Computed values

Within rev-vdW-DF2, Si/Ti-terminated Ti5Si3(0001) with one outermost Si atom replaced by Ru is found to have a z(Ru) − z(top atoms of clean surface) of -0.10 angstrom, an off-site relaxation distance of ruthenium of 0.15 angstrom, a closest ruthenium–titanium contact distance of 2.40 angstrom, a partial charge on Ru from Bader analysis of -1.40 e and a maximum displacement of the host atoms of 0.32 angstrom.